r2SCAN run on Ni9Si (Cmmm), (001) surface finished: surface energy σ = 2.49 J/m2
a learned potential, on slabs that it relaxed and DFT didn't run on Ca3AuAl3Ge2 (No. 189), face: (0 0 1) finished: Wulff-averaged surface energy from slabs optimized by a machine learning interatomic potential without DFT relaxation = 1.17 J/m2, surface area share of the dominant form in the equilibrium morphology (slabs relaxed by ML potential, not DFT) = 31 %, Wulff shape flatness (MLIP-relaxed slabs, no DFT relaxation) = 1, elongation of the equilibrium crystal shape from slabs relaxed with a machine-learned potential rather than DFT = 1.11, sphericity Ψ of the Wulff construction from slabs optimized with a machine-learned interatomic potential and not with DFT = 0.97, Wulff area fraction of {001} from slabs relaxed with a machine-learned potential and not with DFT = 0.00 %
r2SCAN run on MoRe3Al2 (No. 99) finished: mean E_vac for a set of vacancies = 2.44 eV
r2SCAN run on L12 Pd3Sn (Pm-3m) finished: theoretical E_gap = 0.00 eV
r2SCAN run on CsAlSi4Te10 (No. 82) finished: mean atomic volume = 46.5 Å^3/atom
r²SCAN+U run on BaCu3Ni3Mn(P2O7)4 (No. 3) finished: formation enthalpy = -2.16 eV atom⁻¹
r2SCAN run on ZrNi2Si2 (I4/mmm), (105) surface, no spin finished: surface energy σ = 2.09 J/m2
r2SCAN run on ScCoRuSi (No. 216) finished: mean atomic volume = 13.1 Å^3/atom